Simulation summary

InN (P63mc) with Ge on 6.25% of the In sites (2.0×10²¹ cm⁻³) (periodic array of neutral dopants, at the undoped r2SCAN lattice, no spin-orbit coupling) was studied in HSE06 on r2SCAN geometries (remark: this method missed its lab check), where its optical effective mass along the c axis (undoped host, rigid bands, same electron concentration) equals 0.496 m_0 and its rigid-band optical mass m*_opt perpendicular to c of the undoped crystal at matched electron density equals 0.536 m_0. Within LAK on r2SCAN+rVV10 geometries, phosphorus-doped γ-InSe, R3m, with P substituting for 6.25% of the Se atoms (1.1×10²¹ /cm³) (bulk layered crystal, periodic neutral dopants, site beside 3 In (lower half of its layer, along z), undoped r2SCAN+rVV10 lattice, site symmetry 3m, no SOC) (remark: the same calculation in HSE06 missed its lab check; another form is close in energy, and other methods may prefer it) is found to have a rigid-band optical effective mass of the undoped host along the c axis at the same hole density of 0.335 m_0 and a rigid-band basal-plane (⊥ c) hole optical mass of the dopant-free host at the same carrier concentration of 1.39 m_0. Within TASK on r2SCAN+rVV10 geometries, 2H-WSe2 (P63/mmc) with Sb on 6.25% of the Se sites (2.0×10²¹ cm⁻³) (bulk layered crystal, periodic array of neutral dopants, at the undoped r2SCAN+rVV10 lattice, no spin-orbit coupling) (remark: the same calculation in HSE06 missed its lab check) is found to have a rigid-band optical effective mass of the undoped host along the c axis at the same hole density of 1.58 m_0 and a rigid-band basal-plane (⊥ c) hole optical mass of the dopant-free host at the same carrier concentration of 0.708 m_0. Within HSE06 on r2SCAN+rVV10 geometries, 2H-MoS2 (space group P63/mmc) with P replacing 1.56% of the S atoms (5.8×10²⁰ cm⁻³) (ordered uncharged dopants in a bulk layered crystal, r2SCAN+rVV10-optimized lattice of the undoped material, spin-orbit effects ignored) (remark: this method missed its lab check) is found to have a rigid-band optical effective mass of the undoped host along the c axis at the same hole density of 1.02 m_0 and a rigid-band basal-plane (⊥ c) hole optical mass of the dopant-free host at the same carrier concentration of 0.711 m_0. C-doped InAlP2 (P4̅m2), 6.25% C_P, 1.4×10²¹ cm⁻³ (ordered alloy, neutral dopants in a periodic supercell, undoped r2SCAN lattice parameters, without SOC) was studied in TASK on r2SCAN geometries (remark: the same calculation in HSE06 missed its lab check), where its rigid-band optical effective mass of the undoped host along the c axis at the same hole density equals 0.706 m_0 and its rigid-band basal-plane (⊥ c) hole optical mass of the dopant-free host at the same carrier concentration equals 0.662 m_0. Within r²SCAN, Zn2SnO4 (P4122) with Si on 3.12% of the Zn sites (7.7×10²⁰ cm⁻³) (periodic array of neutral dopants, site beside 4 O, at the undoped r2SCAN lattice, site symmetry 2, no spin-orbit coupling) (remark: the same calculation in HSE06 missed its lab check; another form is close in energy, and other methods may prefer it) is found to have an optical effective mass along the c axis (undoped host, rigid bands, same electron concentration) of 0.465 m_0 and a rigid-band optical mass m*_opt perpendicular to c of the undoped crystal at matched electron density of 0.474 m_0. rutile GeO2:H (P42/mnm) with H_O on 2.08% of O sites, 1.5×10²¹ cm⁻³ (neutral dopants on a regular lattice, r2SCAN cell of the dopant-free crystal, SOC off) was studied in LAK on r2SCAN geometries (remark: the same calculation in HSE06 missed its lab check), where its optical effective mass along the c axis (undoped host, rigid bands, same electron concentration) equals 0.429 m_0 and its rigid-band optical mass m*_opt perpendicular to c of the undoped crystal at matched electron density equals 0.527 m_0. Within r²SCAN, InAlP2 (P-4m2) with a substitutional Zn concentration of 3.4×10²⁰/cm³ (3.12% of Al lattice sites) (ordered alloy, neutral dopants in a periodic supercell, undoped r2SCAN lattice parameters, without SOC) (remark: the same calculation in HSE06 missed its lab check) is found to have a rigid-band optical effective mass of the undoped host along the c axis at the same hole density of 0.715 m_0 and a rigid-band basal-plane (⊥ c) hole optical mass of the dopant-free host at the same carrier concentration of 0.541 m_0. Within HSE06 on r2SCAN geometries, GaAlAs2 (P-4m2) with a substitutional Mg concentration of 6.8×10²⁰/cm³ (6.25% of Ga lattice sites) (ordered alloy, neutral dopants in a periodic supercell, undoped r2SCAN lattice parameters, without SOC) (remark: this method missed its lab check) is found to have a rigid-band optical effective mass of the undoped host along the c axis at the same hole density of 0.467 m_0 and a rigid-band basal-plane (⊥ c) hole optical mass of the dopant-free host at the same carrier concentration of 0.471 m_0. GaAlAs2 (P-4m2) with a substitutional Cd concentration of 6.8×10²⁰/cm³ (6.25% of Ga lattice sites) (ordered alloy, neutral dopants in a periodic supercell, undoped r2SCAN lattice parameters, without SOC) was studied in HSE06 on r2SCAN geometries (remark: this method missed its lab check), where its rigid-band optical effective mass of the undoped host along the c axis at the same hole density equals 0.467 m_0 and its rigid-band basal-plane (⊥ c) hole optical mass of the dopant-free host at the same carrier concentration equals 0.471 m_0. Within TASK on r2SCAN geometries, InAlP2 (P-4m2) with a substitutional Mg concentration of 6.8×10²⁰/cm³ (6.25% of In lattice sites) (ordered alloy, neutral dopants in a periodic supercell, undoped r2SCAN lattice parameters, without SOC) (remark: the same calculation in HSE06 missed its lab check) is found to have a rigid-band optical effective mass of the undoped host along the c axis at the same hole density of 0.723 m_0 and a rigid-band basal-plane (⊥ c) hole optical mass of the dopant-free host at the same carrier concentration of 0.613 m_0. Si3Ge (P-4m2) with a substitutional Zn concentration of 7.5×10²⁰/cm³ (6.25% of Ge lattice sites) (ordered alloy, neutral dopants in a periodic supercell, undoped r2SCAN lattice parameters, without SOC) was studied in LAK on r2SCAN geometries (remark: the same calculation in HSE06 missed its lab check), where its rigid-band optical effective mass of the undoped host along the c axis at the same hole density equals 0.390 m_0 and its rigid-band basal-plane (⊥ c) hole optical mass of the dopant-free host at the same carrier concentration equals 0.388 m_0.